First-principles data

heteroepitaxial Si<sub>0.5</sub>Ge<sub>0.5</sub> on Si(001) constrained to the substrate's in-plane lattice constant, Ge atom (bonded to 2 Si at 2.39 to 2.62 Å and 2 Ge at 2.45 to 2.51 Å; 3.5 Å from the defect's centre; 2.4 Å into the Si0.5Ge0.5 from the interface) at a Ge vacancy (charge -2; 4.9 Å into the Si0.5Ge0.5 from the interface) in a stack by HSE06 (remark: one small model of the interface) -> q<sub>IAO</sub>(Ge) in the ground state -0.12 e